Computed values

crystal, symmetry, theory, volume per atom [Å3/atom]
K2Li2Be3F10, P2_12_12, r2SCAN+rVV10, 14.9
Pb5Bi2O4F8, Imm2, r2SCAN+rVV10, 17.0
SrYRh4, F-43m, r2SCAN, 18.2
RbI2, P-1, rev-vdW-DF2, 46.9
NaBI4, Cmcm, r2SCAN+rVV10, 36.1
ZrPtGa, P-62m, r2SCAN, 17.6
ZrCu4In, F-43m, r2SCAN, 14.6
LuCuSeS, P3m1, r2SCAN, 21.0